{"compound": "scheelite-type BaWO4", "space_group": "I41/a", "method": "hybrid DFT (HSE06)", "energy of formation [eV per atom]": -2.70, "measured": "formation enthalpy = -402 kcal/mol, or -2.91 eV/atom (298 K)"}